First-principles data

Task: estimate the r2SCAN-D4/SMD//B3LYP-D4 result for the aqueous reaction Si(OH)(CH3)3 + HF → CH4 + SiF(OH)(CH3)2 (undissociated molecules at 1 mol/L in pure water, no explicit solvent) (remark: checked against only a few measurements; the continuum hydrates HF too weakly).
Answer: ΔrG(25 °C) -154.1 kJ/mol

Task: estimate the LC-ωPBE-D3(BJ)/SMD//B3LYP-D4 result for the NH3 + Si(OH)2(GeH3)2 reaction yielding Si(OH)2(NH2)(GeH3) + GeH4 in water (undissociated species, c = 1 mol/L, pure H2O as implicit solvent only) (remark: checked against only a few measurements).
Answer: ΔrG(25 °C) -57.8 kJ/mol

Task: estimate the DLPNO-CCSD(T)/CBS//B3LYP-D4 plus ωB97M-V/SMD solvation result for the PH(O)(OCH2CH3)2 + H2O reaction yielding CH3CH2OH + PH(O)(OH)(OCH2CH3) in water (undissociated species, c = 1 mol/L, pure H2O as implicit solvent only) (remark: checked against only a few measurements).
Answer: ΔrG(25 °C) -0.8 kJ/mol

Q: What does DLPNO-CCSD(T)/CBS//B3LYP-D4 plus ωB97M-V/SMD solvation give for the NH2OH + SiF(NH2)2(NHSiH3) reaction yielding SiF(NH2)2(ONH2) + SiH3(NH2) in water (undissociated species, c = 1 mol/L, pure H2O as implicit solvent only) (remark: checked against only a few measurements)?
A: The ΔrG(25 °C) is -24.9 kJ/mol.